Calculated properties

compound & space group & method & volume [Å3/atom] \\
\hline
triclinic HgBe$_2$Zn$_2$STe$_4$ & P1, #1 & DFT-r2SCAN & 25 \\